DFT results

Crystal, Space group, Case, Theory, Remark, Cell volume per atom [Å3/atom]
Fe5Hf, "F-43m, #216", under biaxial strain of -2% in the (001) plane, PBEsol, -, 12
MgO4Sn2Zn, "Imm2, #44", -, r²SCAN+D3(BJ), -, 16
As2ClInSe4, "C2/m, #12", -, r2SCAN, -, 25
NiTi2W3, "C2, #5", external pressure of 8 GPa, EAM (force field), doubtful: it relaxed to a cell whose proportions differ from the given one's by over 8%, 15
Na2Se4SnZn, "I-42m, #121", external pressure of 2 GPa, PBEsol, -, 22
C3F6, P-1, at 4 GPa, r²SCAN+D3(BJ), -, 10
NbNiSi3, Cmmm, -0.8% uniaxial strain along [001], SevenNet-l3i5 (machine-learned potential), -, 14
InGaTa2O8, Cm, -, r2SCAN, -, 13